Calculated properties

| formula | space group | system | method | remark | result |
|---|---|---|---|---|---|
| (0001)-oriented 4H-SiC in which every outermost silicon atom carries one fluorine atom | - | etch step (*C)3SiF + H(g) → (*C)2SiHF + *C• (H• breaking the Si-C back bond, from the Si side), 0.98 nm² supercell | r2SCAN+rVV10 | on the hexagonally stacked one of this polytype's two terraces | highest occupied level of the slab (before the step, relative to vacuum) -8.52 eV; lowest unoccupied level of the slab (before the step, relative to vacuum) -5.75 eV; change in the cell's outward dipole (at the transition state, from the surface before the step) 0.04 e Å |
| dititanium nitride | P42/mnm, No. 136 | gold at the nitrogen position, element-rich limits at μ_i = μ_i(pure element) or where a vacancy formation energy reaches zero, other compounds neglected | RPBE on r2SCAN geometries | not checked against measurements | solution energy (Ti-rich, Au from bulk Au) 3.76 eV; solution energy (N-rich, Au from bulk Au) 7.31 eV |
| loss of one H atom from adsorbed CHCHCHC to the Rh(211) surface, leaving CCHCHC* and H* | - | - | rev-vdW-DF2 | this method missed its lab check | activation barrier from the adsorbed reactant 0.74 eV |
| beta-gallium oxide | - | arsenic substitutional on oxygen (As_O), O site (CN = 3, 2 tetrahedral Ga neighbors), Q = +1, w/o free-carrier scattering, defect conc. 1E20/cm3, temp. 300 K, relaxation-time approx. | PBEsol (partly with r2SCAN force constants) + T-matrix and Boltzmann transport | the same calculation in r2SCAN missed its lab check on dopants that give free carriers; the defect's scattering is probably a little low | phonon frequency (below which 50% of the heat is carried) 2.0 THz; phonon mean free path (below which 50% of the heat is carried) 69 nm |
| InGaZnO4 (amorphous, low density, 4.75 g/cm³) | - | O atom (bonded to 1 In, 2 Ga and 1 Zn; to 1 In and 2 Ga without the defect; 3.03 Å from the defect) at an O vacancy (charge +2; the missing O was bonded to 1 In and 2 Ga; nearest metals In at 2.5 Å, Ga at 2.6 Å, Ga at 2.8 Å, Zn at 3.3 Å and Zn at 3.3 Å) | HSE06 on r2SCAN geometries | such values missed their lab check; a learned potential made the glass | quadrupole coupling C_Q of ¹⁷O -4.02 MHz |
| Zr-doped monoclinic (P21/c) HfO2 with 75% of the cation sites substituted, the dopants filling adjacent cation planes in turn, normal to the polar phase's c axis | - | relaxed lattice, Zr24Hf8O64 simulation cell | HSE06 | - | shortest edge of the pseudocubic cell 5.144 Å; middle edge of the pseudocubic cell 5.191 Å; longest edge of the pseudocubic cell 5.318 Å |
| single Ta-for-Al substitution in the terminating Al plane of RuAl(100) | - | - | rev-vdW-DF2 | this method missed its lab check on pure metals | substitution energy (Ta taken from solid Ta, Al returned to solid Al) 1.02 eV; segregation energy (from the like site 5.8 Å deep, negative if this site is favored) 1.49 eV |
| beta-yttrium fluoride | - | tin substitutional on yttrium (Sn_Y) | DD-RSH-CAM | the host's gap may be too wide; this method missed its lab check | transition level above valence band (+1/-1) 7.38 eV; transition level below conduction band (+1/-1) 6.19 eV |
| the reaction Ru(cymene)(chd)* → Ru(cymene)* + chd* on Ru(0001) | - | chd: 1,3-cyclohexadiene, cymene: p-cymene | optB88-vdW//rev-vdW-DF2 | the same calculation in rev-vdW-DF2 missed its lab check; the path may rise further; only an estimate, as no saddle converged | activation barrier from the adsorbed reactant 1.08 eV; energy of the transition state relative to the gas-phase reactant -0.68 eV |
| gaseous AlCl(NMe2)⁻ | - | singlet, anion of: chloro(dimethylamido)aluminium | ωB97X-D3(BJ) | - | zero-point energy 2.250 eV |
| methylated amorphous SiO2 (a model of SiOCH), with 2.8 Si-CH3 and 1.4 OH per nm² | - | MoOCl4 adsorbed, 1.45 nm² cell, gas at 10 Pa | transition-state theory on HSE06-D3(BJ)//r2SCAN+rVV10 | not checked against measurements; one patch of a glass that a learned potential made; the slab may have a lower form | log10 of the equilibrium fractional coverage by the intact molecule, ignoring reactions (250 °C) -5.7 |
| H/Si(100)-(2×1) (1 H per dimer atom, then H → F at 5.1 nm⁻²) | - | recoil ejection of F from the surface, T = 0 K, cell area A = 1.18 nm², outward recoil ⊥ surface, outermost F bound to 1 surface Si | r2SCAN | Bader's method divides the host's own bonds unreliably | mean Bader charge of the Si bonded to it (before the kick) 0.80 e |
| bare Cu(111) substrate | - | ordered monolayer of the sulfonic acid C12H26O3S (R-SO3H → RSO3* + ½ H2, R = dodecyl), Γ = 3.64 molecules nm⁻², 1/cell | BEEF-vdW on rev-vdW-DF2 geometries | not checked against measurements | reaction energy per molecule (from the uncoated surface and the gas, negative if favourable) -1.22 eV; work function of the uncoated surface 4.99 eV |
| loss of one Cl atom from adsorbed Al(CH3)2Cl to the Mo(111) surface, leaving Al(CH3)2* and Cl* | - | - | rev-vdW-DF2 | this method puts whole depositions too far uphill | reaction energy (each species adsorbed separately) -0.08 eV |
| (0001) Al0.25Ga0.75N capped with Al2O3 | - | O atom (bonded to 4 Al at 1.83 to 2.01 Å; 2.2 Å from the defect's centre; 2.6 Å into the amorphous Al2O3 from the interface at the Ga face (0001) of Al0.25Ga0.75N) at an O vacancy (charge +2; 0.8 Å into the amorphous Al2O3 from the interface at the Ga face (0001) of Al0.25Ga0.75N) in a stack | r2SCAN ΔSCF on HSE06 geometries | atoms' shifts narrowly missed their lab check; one small model of the interface; the glass has partly ordered | core-level O 1s binding-energy shift (relative to the same atom without the defect) 1.39 eV |
| fluorinated α-phase Al2O3(0001) with 15.3 F per square nanometre | - | ligand transfer F* + SiHCl(CH3)2 → Cl* + SiHF(CH3)2, which hands Cl to a top Al atom (originally bonded to 3 O and 3 F), surface unit cell of 1.37 nm² | rev-vdW-DF2//r2SCAN+rVV10 | r2SCAN+rVV10 missed its lab check on barriers; a surface atom is also pulled from its site | activation barrier (from the adsorbed state) 2.73 eV; transition-state energy (relative to the separated reactants) 2.49 eV; reverse barrier (from the adsorbed products) 1.13 eV; overall barrier (largest rise from any state to a later one, desorption included) 2.73 eV |
| clean CoSi2(111) surface with Si-Co-Si trilayer termination | - | MoO2Cl2 adsorbed, 1.10 nm² surface unit cell | optB88-vdW//r2SCAN+rVV10 | not checked against measurements; the adsorbed molecule has a nearly broken bond | molecular adsorption energy (negative if bound) -2.69 eV |
| CrO2I⁻ formation by electron attachment to gas-phase CrO2I2 with loss of a neutral iodine atom | - | - | B2GP-PLYP-D3(BJ)//ωB97X-D3(BJ) | not checked against measurements; the double hybrid and the other functionals disagree | thermochemical threshold energy at 0 K 0.25 eV |
| Si(CH3)2(CHCH2)/θ-CuAl2(001) (Al-terminated) | - | - | optB88-vdW//rev-vdW-DF2 | the same calculation in rev-vdW-DF2 missed its lab check | formation energy (against CH4(g), SiH4(g) and H2(g)) 1.48 eV |
| gaseous Si(OMe)⁻ | - | triplet, anion of: methoxosilicon | ωB97X-D3(BJ) | - | Si-O distance 1.738 Å |
| HfO2 (Pca2₁) doped with C at 3.12% of the cation sublattice | - | 0 GPa, one Hf31CO64 quasirandom supercell, lowest of the unconstrained ferroelectric switching paths found, 32 formula units | PBEsol | not checked against measurements | switching barrier 71.5 meV per formula unit |
| substitutional As at the Co site 0.9 Å below the Co/Si-terminated CoSi(100) surface | - | optimized geometry has As off its nominal site | rev-vdW-DF2 | this method missed its lab check on pure metals | segregation energy (from the like site 4.3 Å deep, negative if this site is favored) -4.08 eV |
| reactant complex of the gas-phase ligand exchange SiH3N(CH3)2 + Al(C2H5)3 → SiH3CH2CH3 + Al(N(CH3)2)(C2H5)2 | - | spin singlet | PBE0-D3(BJ)//ωB97X-D3(BJ) | not checked against measurements | enthalpy at 298 K relative to the separated reactants -90.8 kJ/mol |
| hydrogenated amorphous silicon carbon nitride (SiCN:H) with 21 at.% H (model composition Si46N32C26H28) | - | one NH3 molecule, bottleneck in one amorphous cell, ringed by 9 Si, 3 C and 6 N atoms, centred 1.9 Å from the closest atom of the unperturbed matrix, shortest contact d(H–H) = 1.66 Å | r2SCAN+rVV10 | not checked against measurements; the glass is a bond-switching model; for the intact gas, which may also react with the glass | barrier to permeation (highest point of the easiest path through the glass, relative to the free gas) 1.25 eV; barrier to diffusion (highest point of the easiest path through the glass, relative to the lowest site) 1.98 eV; zero-point correction to the barrier to permeation 0.12 eV |